{"compound": "Cu Σ13(320) grain boundary", "method": "PET-MAD (a learned potential)", "grain boundary energy per unit area [J/m^2]": 0.831, "excess volume V_ex [angstrom]": 0.247}
{"compound": "form 2 of the Σ5(100) twist CSL boundary in Mo", "method": "r2SCAN (VASP, on a learned potential's structure, coarse mesh)", "grain boundary energy per unit area [J/m^2]": 2.53}
{"compound": "Σ = 9 (114) coincidence site lattice boundary in pure iridium", "method": "PET-MAD (a learned potential)", "grain boundary energy per unit area [J/m^2]": 1.49, "excess volume V_ex [angstrom]": 0.258}
{"compound": "Σ5 CSL boundary in W with a (310) boundary plane", "method": "DFT-r2SCAN", "grain boundary energy per unit area [J/m^2]": 2.39, "excess volume V_ex [angstrom]": 0.315, "specific grain boundary resistance [fΩ m²]": 1.072}
{"compound": "Σ = 3 (112) boundary in elemental rhodium", "method": "PET-MAD (a learned potential)", "grain boundary energy per unit area [J/m^2]": 0.853, "excess volume V_ex [angstrom]": 0.188}